First-principles data

At the r²SCAN+rVV10 level, Nb$_{3}$CaO$_{6}$ (Immm) shows a net magnetic moment μ of 0.00 Bohr magnetons per atom.

According to the study of adsorption in HSE06+D4 (starting from r²SCAN+rVV10's structures), the InZn$_{2}$AgTe$_{4}$(001) surface (I$\bar{4}$2m) has a ΔE_H* (HSE06+D4) of 1.39 eV.

At the DFT (r2SCAN) level, the NiGdSi$_{2}$(001) surface (Cmcm) shows a surface formation energy of 1.48 J/m^2.

At the DFT (r2SCAN) level, Sc4AuS2 (Cmcm) shows a net magnetic moment μ of 0.00 Bohr magnetons per atom.

According to DFT (r2SCAN), Zn$_{2}$Ag$_{9}$Ba (I4$_{1}$/amd) has a crystallographic density D$_{x}$ of 8.79 g/cc, an E$_{compound}$ − E$_{competing}$ phases of 9 meV per atom, a cohesive energy (E$_{coh}$) of 2.67 eV per atom and a density of states at the Fermi level of 0.28 per eV per atom.

At the HSE06+D3 level, SnSCNF (Pnma) shows a net magnetic moment μ of 0.00 Bohr magnetons per atom.

At the hybrid DFT (HSE06) level, MgZrN2 (R-3m) shows a calculated bandgap energy of 2.08 eV.

At the r²SCAN+rVV10 level, a neutral $\mathrm{Vac_{Se}}$ center in SnPt$_{3}$K$_{2}$Se$_{6}$ (P$\bar{3}$m1) (Se-rich) shows a defect formation energy of 3.17 eV.

At the DFT (r2SCAN) level, the (100) surface of WCr2 (I4/mmm) (no spin) shows a work function φ of 4.44 eV.

According to DFT (r2SCAN), Mn2VGe (Fm-3m) has an incompressibility of 109 GPa.

At the DFT (r2SCAN) level, La$_{5}$Ge$_{3}$ (P6$_{3}$/mcm) shows a largest atomic magnetic moment of 0.15 μ_B, a saturation magnetisation μ_0M_s of 0.07 T, a magnitude of the spin polarisation P at the Fermi energy of 27 % and an energy by which FM order is favored over the best competing order of 5 meV per magnetic atom.

At the DFT (r2SCAN) level, AlFeMn (P4/nmm) shows an incompressibility of 107 GPa.

According to the study of adsorption in HSE06 (starting from r²SCAN+rVV10's structures), the SnCdGeAsP(001) surface (P1) has an E$_{ads}$ of CO (HSE06) of -0.20 eV.

At the r²SCAN+rVV10 level, Ba2PdO3 (Immm) shows a calculated E$_{g}$^dir of 0.81 eV and a calculated energy gap including spin-orbit interaction of 0.28 eV.

According to hybrid DFT (HSE06), Sc2HfO5 (Pnma) has a volume of 12.1 Å³/atom.

At the DFT (r2SCAN) level, ZnHf$_{5}$Sb$_{3}$ (P6$_{3}$/mcm) shows a crystallographic density D$_{x}$ of 12.05 g/cc, an E$_{compound}$ − E$_{competing}$ phases of -25 meV per atom, a cohesive energy (E$_{coh}$) of 5.11 eV per atom and a density of states at the Fermi level of 0.41 per eV per atom.